First-principles data

Crystal & Case & Functional & Remark & γ_surf [J/m2] \\
\hline
chalcopyrite-type zinc silicon diphosphide & (110) surface plane, 9.6 Å film & PW91 & doubtful: it includes the strain energy of another functional's geometry & 0.83 \\